formula	system	theory	remark	result
Hf_Ni substitutional defect in amorphous Ni₅₀Ta₅₀	avg. over sites	RPBE on r²SCAN geometries	not checked against measurements; a learned potential made the glass; some hops differ from the host atom's; only 2 sites gave a value; sites were chosen for an easy hop of the host's atom	attractive interaction energy with a neighbouring Ni vacancy (negative if repulsive) 0.29 eV
Ta_Ni substitutional defect in amorphous Ni₅₀Zr₅₀	avg. over sites	RPBE on r²SCAN geometries	not checked against measurements; a learned potential made the glass; only 1 site gave a value; sites were chosen for an easy hop of the host's atom	attractive interaction energy with a neighbouring Ni vacancy (negative if repulsive) -0.12 eV; migration barrier into a neighboring Ni vacancy 0.36 eV